PBEsol on HSE06 geometries run on zinc blende GaAs (F-43m, No. 216), Co substitutional on Ga, charge -1, spin 3/2, about Td symmetry, nucleus: Co with 4 As at 2.42 Å, part of the defect and with the most spin (remark: not checked against measurements) finished: e²Qq/h (⁵⁹Co) = 0.00 MHz